Simulation summary

When cubic ErNi4Cd (F-43m, cubic) is calculated with r²SCAN, the unscreened intraband plasma energy is 3.73 eV, the lowest-energy plasmon is 9.01 eV, the plasmonic quality factor −ε1/ε2 at 633 nm is 0.68, the solar-weighted absorptance of an optically thick sample is 37 %, the daylight transmittance of a 10 nm film is 30 % and the average imaginary part of the interband relative permittivity (800–2500 nm) is 53. When Ca5Ag2In (I4/mcm) is calculated with r²SCAN, the unscreened intraband plasma energy is 2.60 eV, the lowest principal unscreened plasma frequency is 2.54 eV, the lowest-energy plasmon is 10.19 eV, the plasmonic quality factor −ε1/ε2 at 633 nm is 1.1, the solar-weighted absorptance of an optically thick sample is 30 % and the daylight transmittance of a 10 nm film is 44 %. We ran r²SCAN on Sc6RhSn2 (P-62m) and found that its unscreened intraband plasma energy is 2.80 eV, its lowest principal unscreened plasma frequency is 1.50 eV, its lowest-energy plasmon is 13.99 eV, its solar-weighted absorptance of an optically thick sample is 49 %, its daylight transmittance of a 10 nm film is 33 % and its hyperbolic bandwidth is 0.00 eV. We ran r2SCAN+U on orthorhombic Mn2ZrNbO8 (Cmmm, orthorhombic) and found that its unscreened intraband plasma energy is 2.22 eV, its lowest principal unscreened plasma frequency is 0.33 eV, its lowest-energy plasmon is 1.53 eV, its interband threshold energy Eib is 2.05 eV, its extent of the optically clear region above the plasmon energy is 0.53 eV and its solar-weighted absorptance of an optically thick sample is 71 %. We ran r²SCAN on hexagonal Ti3N2S (P63/mmc, hexagonal) and found that its unscreened intraband plasma energy is 3.04 eV, its lowest principal unscreened plasma frequency is 2.86 eV, its lowest-energy plasmon is 13.08 eV, its plasmonic quality factor −ε1/ε2 at 633 nm is 1.4, its solar-weighted absorptance of an optically thick sample is 29 % and its daylight transmittance of a 10 nm film is 37 %. When CaCu2Ga3 (P6/mmm) is calculated with r²SCAN, the unscreened intraband plasma energy is 6.19 eV, the lowest principal unscreened plasma frequency is 6.10 eV, the lowest-energy plasmon is 13.89 eV, the plasmonic quality factor −ε1/ε2 at 633 nm is 0.95, the solar-weighted absorptance of an optically thick sample is 33 % and the daylight transmittance of a 10 nm film is 31 %. We ran r²SCAN on rhombohedral Mg2Ni3Ge (R-3m, rhombohedral) and found that its unscreened intraband plasma energy is 4.00 eV, its lowest principal unscreened plasma frequency is 2.89 eV, its lowest-energy plasmon is 17.07 eV, its plasmonic quality factor −ε1/ε2 at 633 nm is 0.57, its solar-weighted absorptance of an optically thick sample is 37 % and its daylight transmittance of a 10 nm film is 32 %. When Nb2Pt9Ag (P4/mmm) is calculated with r²SCAN, the unscreened intraband plasma energy is 3.04 eV, the lowest principal unscreened plasma frequency is 2.77 eV, the solar-weighted absorptance of an optically thick sample is 37 %, the daylight transmittance of a 10 nm film is 10 %, the hyperbolic bandwidth is 0.00 eV and the average imaginary part of the interband relative permittivity (800–2500 nm) is 44. When tetragonal Sc4FeAg3 (P4/mmm, tetragonal) is calculated with r²SCAN, the unscreened intraband plasma energy is 4.77 eV, the lowest principal unscreened plasma frequency is 3.97 eV, the lowest-energy plasmon is 11.55 eV, the plasmonic quality factor −ε1/ε2 at 633 nm is 0.29, the solar-weighted absorptance of an optically thick sample is 42 % and the daylight transmittance of a 10 nm film is 45 %. When orthorhombic Zn4Ga5Al2 (Immm, orthorhombic) is calculated with r²SCAN, the unscreened intraband plasma energy is 7.39 eV, the lowest principal unscreened plasma frequency is 5.67 eV, the lowest-energy plasmon is 13.49 eV, the plasmonic quality factor −ε1/ε2 at 633 nm is 1.3, the solar-weighted absorptance of an optically thick sample is 14 % and the daylight transmittance of a 10 nm film is 8 %. When tetragonal La5As4Br (I4/m, tetragonal) is calculated with r2SCAN+rVV10, the unscreened intraband plasma energy is 3.58 eV, the lowest principal unscreened plasma frequency is 3.51 eV, the lowest-energy plasmon is 1.26 eV, the extent of the optically clear region above the plasmon energy is 0.44 eV, the solar-weighted absorptance of an optically thick sample is 62 % and the daylight transmittance of a 10 nm film is 50 %. When tetragonal TiAu4Zn5 (P4/mmm, tetragonal) is calculated with r²SCAN, the unscreened intraband plasma energy is 6.09 eV, the lowest principal unscreened plasma frequency is 4.89 eV, the lowest-energy plasmon is 12.10 eV, the plasmonic quality factor −ε1/ε2 at 633 nm is 0.55, the solar-weighted absorptance of an optically thick sample is 28 % and the daylight transmittance of a 10 nm film is 22 %. We ran r²SCAN on Sc3AuAl3Sn2 (P-62m) and found that its unscreened intraband plasma energy is 3.57 eV, its lowest principal unscreened plasma frequency is 2.69 eV, its lowest-energy plasmon is 14.63 eV, its solar-weighted absorptance of an optically thick sample is 46 %, its daylight transmittance of a 10 nm film is 25 % and its hyperbolic bandwidth is 0.00 eV. We ran r²SCAN on IrCu2Zn (P4/mmm) and found that its unscreened intraband plasma energy is 5.89 eV, its lowest principal unscreened plasma frequency is 5.83 eV, its lowest-energy plasmon is 14.62 eV, its plasmonic quality factor −ε1/ε2 at 633 nm is 0.22, its solar-weighted absorptance of an optically thick sample is 38 % and its daylight transmittance of a 10 nm film is 24 %. When tetragonal La2Cu4Ge3Si (P-4m2, tetragonal) is calculated with r²SCAN, the unscreened intraband plasma energy is 4.34 eV, the lowest principal unscreened plasma frequency is 3.81 eV, the lowest-energy plasmon is 14.77 eV, the solar-weighted absorptance of an optically thick sample is 43 %, the daylight transmittance of a 10 nm film is 25 % and the hyperbolic bandwidth is 0.00 eV. We ran r²SCAN on Zr4NbAl3 (P4/mmm) and found that its unscreened intraband plasma energy is 2.41 eV, its lowest principal unscreened plasma frequency is 1.67 eV, its lowest-energy plasmon is 16.48 eV, its solar-weighted absorptance of an optically thick sample is 40 %, its daylight transmittance of a 10 nm film is 15 % and its hyperbolic bandwidth is 0.00 eV.